Calculated properties

Rh (space group #225), (111) cleavage through a layer of substitutional Os on Rh sites, Os coverage 4.0 atoms nm⁻² or 1 per 4 primitive 1×1 cells, no net cell charge, cleavage through a 2.19 Å interlayer gap by r²SCAN+rVV10 on r²SCAN geometries (remark: not checked against measurements; r2SCAN probably overstates the clean faces' magnetism) → change in rigid work of separation per Os atom relative to the pure crystal 0.50 eV, rigid-block cohesive strength estimated at the separation of maximum traction in r2SCAN 39.8 GPa, relative change in cohesive strength vs. the pure crystal (estimated at the r2SCAN peak-stress separation) 7.3 %